Calculated properties

## monoclinic LiSc2OsO6 (P21/c, #14), +1.5% biaxial strain parallel to (001)
r2SCAN meta-GGA results
theoretical electronic band gap: 0.73 eV

## BeGa2Te4 (I-4), +2% biaxial strain in the (001) plane
HLE17 results
theoretical electronic band gap: 1.39 eV